{"compound": "cristobalite-like GeSe2", "space_group": "I-42d", "system": "C_Se defect", "method": "HSE06", "d_min(C–Se), q = +2 [angstrom]": 1.78, "off-center displacement of C (charge state +2) [angstrom]": 1.20, "d_min(C–Se), q = +1 [angstrom]": 1.87, "off-center displacement of C (charge state +1) [angstrom]": 1.07}